formula, symmetry, system, method, remark, electron affinity [eV]
orthorhombic InGa2P3, "Imm2, No. 44", "(010) face, 11.8 Å film", PBE, "doubtful: the k-points may have missed a band edge, or a crossing of bands", 4.22
orthorhombic indium oxychloride, "Pmmn, No. 59", "sheet, 2 layers", r2SCAN+rVV10, -, 4.95